{"formula": "AuPt2Pd4", "sg": "C2/m", "xc": "r2SCAN meta-GGA", "bulk modulus K [GPa]": 195}
{"formula": "AlNaCs2Sb2", "sg": "Ibam", "xc": "r2SCAN+rVV10", "volume per atom [Å3/atom]": 36}